First-principles data

With r2SCAN+rVV10, we obtain for SrCaMgP2 [Cmc21] a calculated band gap of 1.41 eV. With r²SCAN, we obtain for tetragonal Fe2Ir(102) surface [I4/mmm, #139] a surface energy of 2.62 J/m2. With r2SCANh, we obtain for tetragonal BeGa2Te4 [I-4, #82] a static dielectric constant of 10.6. Calculations on hexagonal LuFe6Sn6 [P6/mmm, #191] with r2SCAN+DMFT at 600 K with a fixed double counting yield a resistivity's change with a tenth of the assumed scattering rate of 7 % and a paramagnet's electronic thermal conductivity at 600 K by DMFT of 7.7 W/(m K). With r²SCAN, we obtain for Zr3Cu4Si2 [P-62m] a lowest plasma frequency of any direction of 2.04 eV, a highest plasma frequency of any direction of 2.30 eV, a plasma frequency along a of 2.04 eV, a plasma frequency along b of 2.04 eV, a plasma frequency along c of 2.30 eV and a root-mean-square Fermi velocity of 2.58 10⁵ m/s. With PBEsol, we obtain for hexagonal Mg5Rh2(0001) surface [P63/mmc, #194] a work function of 3.40 eV. Calculations on TlLaS2 [R-3m] (temperature: 300, mass of: La, mass: 88.9) with Boltzmann equation in r2SCAN+rVV10, with La's mass set to 88.9 yield a mean lattice thermal conductivity at 300 K by the Boltzmann equation in r2SCAN, with one element's mass changed of 2.05 W/(m K), a lattice thermal conductivity in its best direction at 300 K by the Boltzmann equation in r2SCAN, with one element's mass changed of 2.38 W/(m K), a lattice thermal conductivity in its worst direction at 300 K by the Boltzmann equation in r2SCAN, with one element's mass changed of 1.37 W/(m K), a ratio of the best direction's lattice thermal conductivity to the worst's at 300 K by the Boltzmann equation in r2SCAN, with one element's mass changed of 1.74, a mean lattice thermal conductivity with one isotope of each element at 300 K by the Boltzmann equation in r2SCAN, with one element's mass changed of 2.05 W/(m K) and a mean width of the phonons, as a share of their frequency, at 300 K by the Boltzmann equation in r2SCAN, with one element's mass changed of 3.20 %. With AMSET without the carriers' screening of phonons (r2SCAN's bands fitted to HSE06's, with spin-orbit coupling), we obtain for Sc2O2S [P63/mmc] a share of polar phonons in the pure crystal's scattering of holes at 600 K of 90 %, a ratio of the best axis's peak power factor with holes at 600 K by AMSET to the worst axis's at that doping of 36.8, a peak power factor with holes at 600 K by AMSET along the best axis of 11.3 μW/(cm K²), a conductivity with 10¹⁹ holes per cm³ at 600 K by AMSET of 10 S/cm and a mobility with 10¹⁹ holes per cm³ at 600 K by AMSET of 6 cm²/(V s).